| Crystal | Space group | System | Functional | Result |
|---|---|---|---|---|
| tetragonal TiWNi₂ (110) surface | P4/mmm | 5.6 Å thick film | GGA-PBEsol | mean distance to the nearest neighbour 2.546 Å; distance between the film's outermost nuclei 4.090 Å; shortest distance between two atoms 2.503 Å |
| hexagonal W₂MoN₃ (112̄0) surface | P6̄m2 | 4.3 Å thick film | GGA-PBEsol | mean distance to the nearest neighbour 2.077 Å; distance between the film's outermost nuclei 2.685 Å; shortest distance between two atoms 2.038 Å |
| cuprite-type Ag₂O (111) surface | - | 10.9 Å thick film | r²SCAN | mean distance to the nearest neighbour 2.059 Å; distance between the film's outermost nuclei 9.557 Å; shortest distance between two atoms 2.028 Å |
| YGa2 | - | (11-20) film, about 8 Å thick, with B for the outermost Ga | GGA-PBE | mean distance to the nearest neighbour 2.151 Å; height between the outermost atoms 5.607 Å; distance from a replaced site to the nearest atom of the rest of the film 2.099 Å |
| monoclinic In₂Sn (010) surface | C2/m | 5.0 Å thick film | GGA-PBEsol | mean distance to the nearest neighbour 3.140 Å; distance between the film's outermost nuclei 3.266 Å; shortest distance between two atoms 3.051 Å |
| monoclinic Ga₃Te₂Se | C2/m | isolated sheet, 1L | PBE+D3(BJ) | mean distance to the nearest neighbour 2.525 Å; height between the outermost atoms 5.503 Å; lattice constant a 3.996 Å; lattice constant b 23.14 Å |
| orthorhombic RhGe (001) surface | Pnma | 16.1 Å thick film | GGA-PBEsol | mean distance to the nearest neighbour 2.445 Å; distance between the film's outermost nuclei 14.98 Å; shortest distance between two atoms 2.422 Å |
| RuMo | R-3m | (11-20) surface, 9.7 Å film | GGA-PBE | mean distance to the nearest neighbour 2.617 Å; distance between the film's outermost nuclei 7.972 Å; shortest distance between two atoms 2.562 Å |
| cubic Ca₂Si (111) surface | - | 4.1 Å thick film | r²SCAN | mean distance to the nearest neighbour 3.099 Å; distance between the film's outermost nuclei 2.042 Å; shortest distance between two atoms 3.099 Å |
| monoclinic CuP₂ (110) surface | P2₁/c | 7.1 Å thick film | r²SCAN | mean distance to the nearest neighbour 2.229 Å; distance between the film's outermost nuclei 6.171 Å; shortest distance between two atoms 2.198 Å |
| orthorhombic MgZn₂Te₃ (100) surface | Imm2 | 4.4 Å thick film | r²SCAN | mean distance to the nearest neighbour 2.597 Å; distance between the film's outermost nuclei 2.634 Å; shortest distance between two atoms 2.563 Å |
| 2H-TaS2 | P63/mmc | sheet, 1 layer | PBE+D3(BJ) | mean distance to the nearest neighbour 2.474 Å; height between the outermost atoms 3.139 Å; lattice constant a 3.312 Å |
| trigonal HgZn₂Te₃ (112̄0) surface | P3m1 | 4.4 Å thick film | GGA-PBEsol | mean distance to the nearest neighbour 2.595 Å; distance between the film's outermost nuclei 2.990 Å; shortest distance between two atoms 2.557 Å |
| Na₂ReI₄Br₂ | - | isolated sheet | GGA-PBEsol | mean distance to the nearest neighbour 2.705 Å; height between the outermost atoms 3.348 Å; lattice constant a 7.324 Å; lattice constant b 12.96 Å; mean distance from I to its nearest neighbour 2.723 Å; mean distance from Br to its nearest neighbour 2.520 Å |
| LiCaMg2 | P4/mmm | (110) surface, 7.7 Å film | GGA-PBE | mean distance to the nearest neighbour 3.043 Å; distance between the film's outermost nuclei 5.453 Å; shortest distance between two atoms 2.834 Å |
| Co | - | (101̄0)-oriented film, t ≈ 11 Å, outermost Co atoms replaced with Ru | GGA-PBE | mean distance to the nearest neighbour 2.477 Å; height between the outermost atoms 9.522 Å; distance from a replaced site to the nearest atom of the rest of the film 2.495 Å |
| TiNiSi₂ | - | (100)-oriented film, about 8 Å thick, orientation given in the ordered crystal's axes, with zirconium in place of the outermost titanium | GGA-PBE | mean distance to the nearest neighbour 2.412 Å; height between the outermost atoms 6.010 Å; distance from a replaced site to the nearest atom of the rest of the film 2.627 Å |
| tetragonal Fe₂CoPd (110) surface | P4/mmm | 5.8 Å thick film | GGA-PBE | mean distance to the nearest neighbour 2.472 Å; distance between the film's outermost nuclei 3.952 Å; shortest distance between two atoms 2.383 Å |
| rhombohedral Ca₂N (112̄0) surface | R3̄m | 5.3 Å thick film | r²SCAN | mean distance to the nearest neighbour 2.247 Å; distance between the film's outermost nuclei 3.499 Å; shortest distance between two atoms 2.192 Å |
| galena (PbS) | - | (001) surface plane, 14.7 Å thick film | GGA-PBEsol | mean distance to the nearest neighbour 2.823 Å; distance between the film's outermost nuclei 11.60 Å; shortest distance between two atoms 2.784 Å |
| Mg5S4Te | R-3m | (11-20) surface, 7.5 Å film | GGA-PBEsol | mean distance to the nearest neighbour 2.484 Å; distance between the film's outermost nuclei 6.973 Å; shortest distance between two atoms 2.419 Å |
| monoclinic HfTiMo₂Si₄ (100) surface | C2/m | 12.5 Å thick film | r²SCAN | mean distance to the nearest neighbour 2.477 Å; distance between the film's outermost nuclei 11.17 Å; shortest distance between two atoms 2.358 Å |
| VO2 | Pnma | (001) surface, 4.2 Å film | GGA-PBEsol | mean distance to the nearest neighbour 1.819 Å; distance between the film's outermost nuclei 2.772 Å; shortest distance between two atoms 1.756 Å |
| orthorhombic PtSi (100) surface | - | 8.4 Å thick film | GGA-PBEsol | mean distance to the nearest neighbour 2.384 Å; distance between the film's outermost nuclei 7.303 Å; shortest distance between two atoms 2.349 Å |